Simulation summary

CaO2 (C2/c) by HSE06 → calculated E<sub>g</sub> 5.28 eV
BiCsKScSe<sub>4</sub> (P2/m) by WC → calculated E<sub>g</sub> 1.59 eV
Ba2TiSnO6 (Fm-3m) by PBEsol → lowest zone-centre optic mode frequency (negative when imaginary) 120.6 1/cm, κ<sub>l</sub>,avg (300 K) 7.011 W/(m·K), Tr(κ<sub>L</sub>)/3 at 300 K with zero isotopic mass variance 7.069 W/(m·K)
BiLi<sub>2</sub>Rb (Pmmn) by r2SCAN → Γ-point frequency of the computational cell's topmost phonon branch 378.6 1/cm